Calculated properties

When RuTe$_{2}$ [Pnnm, #58] (temperature: 300, grain: 50) is calculated with Boltzmann equation in PET-MAD, on a structure that the potential relaxed and DFT didn't, the mean lattice thermal conductivity in grains of 50 nm at 300 K by the Boltzmann equation in a learned potential is 8.64 W/(m K). We ran r2SCANh on Al$_{2}$Mg$_{4}$Te$_{7}$ [C2, #5] and found that its calculated least direct gap is 3.20 eV and its density is 4.01 g/cm³. When BeAlAsTe [P63mc] is calculated with r2SCAN meta-GGA, the density is 4.33 g/cm³ and the energy above competing phases is 25 meV/atom. We ran r2SCAN+rVV10 on F$_{6}$Hg$_{2}$Sb [I4/mmm, #139] and found that its spin polarisation of the current, negative for the minority spin is -100 %, its root-mean-square Fermi velocity is 2.59 10⁵ m/s, its lowest plasma frequency of any direction is 0.48 eV, its resistivity times mean free path is 70.2 10⁻¹⁶ Ω m², its resistivity times mean free path, along the best axis is 48.8 10⁻¹⁶ Ω m² and its resistivity times mean free path, along the worst axis is 575.2 10⁻¹⁶ Ω m². We ran GGA-PBEsol on the (107) surface of Ni2Ir2Pt [I4/mmm] (no spin) and found that its surface energy is 2.50 J/m2. We ran r2SCAN+U on the (11-2) surface plane of Cu$_{5}$O$_{12}$Rb$_{5}$ [C2/m, #12] and found that its surface energy is 0.18 J/m2. We ran Boltzmann equation in the hybrid HSE06 on BaGe$_{2}$O$_{5}$ [Cmce, #64] and found that its share of the lattice thermal conductivity that is tunnelling between modes at 300 K by the Boltzmann equation in HSE06 is 8.07 %, its ratio of the best direction's lattice thermal conductivity to the worst's at 300 K by the Boltzmann equation in HSE06 is 2.80, its lattice thermal conductivity in HSE06 at 300 K in the worst direction is 2.00 W/(m K), its mean width of the phonons, as a share of their frequency, at 300 K by the Boltzmann equation in HSE06 is 1.94 % and its mean lattice thermal conductivity at 300 K by the Boltzmann equation in HSE06 is 4.11 W/(m K). We ran r2SCAN meta-GGA on MnFe3Si4 [R3] and found that its shear modulus is 115 GPa and its Young's modulus is 292 GPa.